Computed values

RuCp2 adsorbed on Si(100)-(2×1), with one Cl on each dimer atom, coverage 0.85 per nm², intact | RPA+rSE@PBEsol//r2SCAN+rVV10 (remark: not checked against measurements) | adsorbate binding energy E_b (more negative = stronger binding): -0.58 eV
TiCp2Me2 adsorbed on α-cristobalite SiO2(101) with 4.9 single silanols per nm², adsorbed without dissociation, 0.61/nm² | ωB97M-V//r2SCAN+rVV10 (remark: the same calculation in r2SCAN+rVV10 missed its lab check) | adsorbate binding energy E_b (more negative = stronger binding): -0.88 eV
Cl2 adsorbed on amorphous Si3N4 with 4.3 NH2 and 4.3 NH per nm², coverage 0.86 per nm², intact | ωB97M-V//r2SCAN+rVV10 (remark: not checked against measurements; one small patch, and a learned potential made the glass; the surface is metastable, as it has a lower form) | adsorbate binding energy E_b (more negative = stronger binding): -0.57 eV
N2 adsorbed on bare Si0.5Ge0.5(100), with buckled dimers (p(2×2)), coverage 0.82 per nm², intact | ωB97M-V//r2SCAN+rVV10 (remark: the same calculation in r2SCAN+rVV10 missed its lab check; one random arrangement of the alloy) | adsorbate binding energy E_b (more negative = stronger binding): -0.06 eV
SiF2 on an otherwise clean Co(0001) surface, adsorbed without dissociation, 1.19/nm² | vdW-DF2 (remark: the same calculation in r2SCAN+rVV10 missed its lab check) | adsorbate binding energy E_b (more negative = stronger binding): -1.54 eV
CF4 on 1L h-BN, free-standing, adsorbed without dissociation, 0.74/nm² | r2SCAN+rVV10 (remark: not checked against measurements) | adsorbate binding energy E_b (more negative = stronger binding): -0.21 eV
trifluoroacetylacetone (enol) adsorbed on bare Rh(111), adsorbed without dissociation, 1.01/nm² | r2SCAN+rVV10 (remark: this method missed its lab check) | adsorbate binding energy E_b (more negative = stronger binding): -2.27 eV
SiMe4 adsorbed on Ru(0001), with a full layer of H in fcc hollows, adsorbed without dissociation, 0.99/nm² | vdW-DF2 (remark: not checked against measurements) | adsorbate binding energy E_b (more negative = stronger binding): -0.35 eV